First-principles data

## t-hafnium oxide, substitutional scandium on the hafnium site
HSE06 results
off-centre displacement of the Sc atom at charge +1: 0.16 Å